Calculations on FeCu2 (space group P21/m) with DFT-PBEsol (remark: not the ground state) yield an average DOS within approximately ±0.4 eV of the Fermi level of 1.081 states/eV per atom and a largest on-site spin moment of 2.454 μ_B.
Calculations on S2 Se4 V2 W1 (space group #156) (ferromagnetic) with rev-vdW-DF2 yield an average DOS within approximately ±0.4 eV of the Fermi level of 0.362 states/eV per atom, a spin polarization near E_F of -5.21 % and a largest on-site spin moment of 0.804 μ_B.
With revTPSS, we obtain for Ir3 O8 Ru1 (space group #148) an average DOS within approximately ±0.4 eV of the Fermi level of 0.610 states/eV per atom.
With BEEF-vdW, we obtain for La2 Pd9 Sr1 (space group #166) (at 12 GPa) an average DOS within approximately ±0.4 eV of the Fermi level of 0.506 states/eV per atom.
With mTASK, we obtain for Co5 Mo1 Nb6 (space group #71) an average DOS within approximately ±0.4 eV of the Fermi level of 0.468 states/eV per atom, a spin polarization near E_F of 32.57 % and a largest on-site spin moment of 1.938 μ_B.
With SCAN, we obtain for Ge3 Zr5 (space group #193) an average DOS within approximately ±0.4 eV of the Fermi level of 0.496 states/eV per atom.
With DFT-r2SCAN, we obtain for Al1 Ga1 Hg1 Ni3 (space group #47) (biaxial ε_∥ = +0.5%, (001) plane) an average DOS within approximately ±0.4 eV of the Fermi level of 0.462 states/eV per atom, a ΔE vs. the undeformed cell of 0.410 meV atom⁻¹ and a ⟨σ_∥⟩ (tension positive) of 0.965 GPa.
With BEEF-vdW, we obtain for Ru5 Si1 Sn2 (space group #69) (in the Fe5Sn2Si lattice) an average DOS within approximately ±0.4 eV of the Fermi level of 0.777 states/eV per atom.
Calculations on ordered HfSSe0.5Te0.5 (space group #11) (in the Pt2S2SeTe lattice) with optB88-vdW yield an average DOS within approximately ±0.4 eV of the Fermi level of 0.386 states/eV per atom.
Calculations on Nb1 Se2 (space group #186) with GFN1-xTB (tight binding) yield an average DOS within approximately ±0.4 eV of the Fermi level of 1.121 states/eV per atom.
With DFT-r2SCAN, we obtain for As1 Au1 Sb1 (space group #198) (in the AuBiAs lattice) an average DOS within approximately ±0.4 eV of the Fermi level of 0.409 states/eV per atom, a Voigt–Reuss–Hill shear modulus of 26.44 GPa, a Hill-averaged Young's modulus of 70.17 GPa, a C11 of 110.3 GPa, a C12 of 46.16 GPa and a C44 of 23.24 GPa.
Calculations on WAlO4 (space group Pmmm) with DFT-PBEsol yield an average DOS within approximately ±0.4 eV of the Fermi level of 0.201 states/eV per atom and an energy relative to the P21/c ordering of 89.93 meV atom⁻¹.